| compound | space group | system | functional | calculated band gap [eV] |
|---|---|---|---|---|
| FrScSe2 | P63/mmc | (11-20) face, t_film = 6.0 Å | GGA-PBEsol | 1.11 |
| Hg4BeSTe4 | Cm | - | r²SCAN0 | 0.74 |